{"compound": "RuCoNiSi6", "space_group": "I4mm", "system": "at 6 GPa", "method": "r2SCAN meta-GGA", "density of electronic states g(E) within roughly 0.2 eV on either side of the Fermi level [states/eV per atom]": 0.303}
{"compound": "PbSTe", "system": "2D sheet, fixed SnSTe cell", "method": "RPBE", "density of electronic states g(E) within roughly 0.2 eV on either side of the Fermi level [states/eV per atom]": 1.149}
{"compound": "rhombohedral Mg2Ni3P", "space_group": "R-3m", "system": "under uniaxial strain of +1.5% in the [0001] direction", "method": "PW91", "density of electronic states g(E) within roughly 0.2 eV on either side of the Fermi level [states/eV per atom]": 0.516}
{"compound": "tetragonal RhIrAl2", "space_group": "P4/mmm", "system": "fixed RhCoAl2 cell", "method": "DFT (PBEsol)", "density of electronic states g(E) within roughly 0.2 eV on either side of the Fermi level [states/eV per atom]": 0.240, "average band velocity magnitude at EF [10⁵ m/s]": 4.738}
{"compound": "Sr3Ca3Au2Hg2", "space_group": "Amm2", "system": "+2% biaxial strain in the (001) plane", "method": "DFT (PBEsol)", "remark": "doubtful", "density of electronic states g(E) within roughly 0.2 eV on either side of the Fermi level [states/eV per atom]": 0.580}
{"compound": "rhombohedral ordered Ta0.4Nb0.6P", "space_group": "R-3m", "method": "AM05", "density of electronic states g(E) within roughly 0.2 eV on either side of the Fermi level [states/eV per atom]": 0.683}
{"compound": "monoclinic FeCo2Te4", "space_group": "C2/m", "system": "at 2.5 gigapascals", "method": "r2SCAN+rVV10", "density of electronic states g(E) within roughly 0.2 eV on either side of the Fermi level [states/eV per atom]": 0.351, "spin polarization ratio near the Fermi energy [%]": -3.50, "highest spin moment of any atom [μB]": 2.502}
{"compound": "orthorhombic NbAlCoNi", "space_group": "Pmmm", "system": "fixed NbRuCoNi cell", "method": "DFT (PBE)", "density of electronic states g(E) within roughly 0.2 eV on either side of the Fermi level [states/eV per atom]": 1.071, "average band velocity magnitude at EF [10⁵ m/s]": 2.502, "highest spin moment of any atom [μB]": 0.000}
{"compound": "cubic BaSrFeBiSe6", "space_group": "F-43m", "method": "SCAN", "density of electronic states g(E) within roughly 0.2 eV on either side of the Fermi level [states/eV per atom]": 0.507, "spin polarization ratio near the Fermi energy [%]": 25.12, "highest spin moment of any atom [μB]": 3.242}
{"compound": "cubic LiNiAl2", "space_group": "Fm-3m", "method": "SCAN", "density of electronic states g(E) within roughly 0.2 eV on either side of the Fermi level [states/eV per atom]": 0.236, "average band velocity magnitude at EF [10⁵ m/s]": 9.775}
{"compound": "WTaS3Se", "space_group": "P3m1", "system": "on the lattice of WReS3Se", "method": "DFT-LDA", "density of electronic states g(E) within roughly 0.2 eV on either side of the Fermi level [states/eV per atom]": 0.545}
{"compound": "InWAs3", "space_group": "R-3c", "system": "on the lattice of LaWAs3", "method": "DFT (PBE)", "density of electronic states g(E) within roughly 0.2 eV on either side of the Fermi level [states/eV per atom]": 0.627}